DFT results

Q: What does PBEsol give for the Co-Pt-Ni-Al compound CoPtNi3Al3 [P4mm]?
A: The lowest optical phonon at the zone centre (negative if imaginary) is 94.90 cm⁻¹.

Task: estimate the PBEsol result for MgHg3SeTe3 [P3m1].
Answer: lowest optical phonon at the zone centre (negative if imaginary) 17.90 cm⁻¹

Q: What does PET-OMat-S (machine-learned potential) give for the Mn-Co-Tl compound MnCo5Tl6 [Cmmm]?
A: The lowest optical phonon at the zone centre (negative if imaginary) is 41.23 cm⁻¹.

Task: estimate the PBEsol result for the Ta-Pd compound Ta7Pd [Pm-3].
Answer: lowest optical phonon at the zone centre (negative if imaginary) 92.68 cm⁻¹

Task: estimate the r2SCAN+D3(BJ) result for C8H6O4 [P-1] (at 4 GPa).
Answer: lowest optical phonon at the zone centre (negative if imaginary) 90.72 cm⁻¹

Q: What does HSE06+D3(BJ) give for C3H5AuClN [P21/m] (P = 2 GPa)?
A: The lowest optical phonon at the zone centre (negative if imaginary) is 37.14 cm⁻¹.

Task: estimate the PBEsol result for Cr6SnP [Pm-3].
Answer: lowest optical phonon at the zone centre (negative if imaginary) 151.8 cm⁻¹

Task: estimate the MACE-MPA-0 (machine-learned potential) result for CuInSiTe4 [I-4].
Answer: lowest optical phonon at the zone centre (negative if imaginary) 52.06 cm⁻¹